PBE0-D3(BJ) predicts that gaseous Zr(NMe2)4(py) (py: pyridine) has a permanent electric dipole moment of 5.02 D, an orbital energy of the HOMO of -5.05 eV, a theoretical HOMO-LUMO separation of 3.57 eV, an E_ZPE of 1089.1 kJ/mol, a S° at T = 298 K of 726 J/(mol K) and a harmonic frequency of the strongest IR band of 2945 1/cm.

RPBE predicts that Σ3 [1-10] tilt ATGB in fcc Al with (55-1) and (117) terminating planes (remark: not checked against measurements) has a work of separation into two free surfaces of 1.52 J/m².

transition-state theory on optB88-vdW//r²SCAN+rVV10 predicts that the reaction Ge-H* + SiH3Me → Ge-SiH2Me* + H2 (SiH3Me = methylsilane) on Si0.5Ge0.5(100)-(2×1) with the dangling bond of each dimer atom saturated by one H (1.22 nm² surface unit cell, gas-phase pressure of 10 Pa) (remark: r2SCAN+rVV10 missed its lab check on sticking probabilities; one random arrangement of the alloy) has a log10(r_net / s⁻¹) per site at 150 °C, competing reactions neglected of -16.3, a log10(r_net / s⁻¹) per site at 250 °C, competing reactions neglected of -12.9, a log10(r_net / s⁻¹) per site at 350 °C, competing reactions neglected of -10.5 and a log10(r_net / s⁻¹) per site at 450 °C, competing reactions neglected of -8.7.

HISS gives an O vacancy with added N near the interface of orthorhombic Hf0.5Zr0.5O2(100) on amorphous SiO2 (depth into orthorhombic Hf0.5Zr0.5O2 from interface 1: 0.3 Å) (remark: one site in one model; the passivant doesn't stay bonded at the defect; includes a wider rearrangement of the stack; the same calculation in HSE06 missed its lab check) a position of the +4/+3 level above the valence-band top of orthorhombic Hf0.5Zr0.5O2 of 2.04 eV.